Calculated properties

compound & symmetry & functional & remark & ΔE$_f$ [eV per atom] \\
\hline
ScMg$_2$TaS$_6$ & Fm$\bar{3}$m, no. 225 & GGA-PBEsol & - & -0.8 \\
InGa$_2$AsBi$_2$ & Cm, no. 8 & PET-OMAD-S (machine-learned potential) & - & 0.0 \\
Au$_2$CuIn & Pmmm, no. 47 & rev-vdW-DF2 & - & -0.1 \\
Ge$_2$ZrHfO$_6$ & Pmm2, no. 25 & LDA & doubtful: it includes the strain energy of another functional's geometry & -2.6 \\
Al$_3$Ga$_3$P$_2$As$_4$ & Cm, no. 8 & GGA-PBE & doubtful: it includes the strain energy of another functional's geometry & -0.4 \\
InGa3S4 & P3m1 & PET-MAD-S 1.6+D3(BJ) (machine-learned potential) & - & -0.8 \\
Hf$_4$CN$_2$ & Cmme, no. 67 & GGA-PBEsol & - & -1.4 \\
In4TeSeS2 & P3m1 & PBE+D3(BJ) & - & -0.4 \\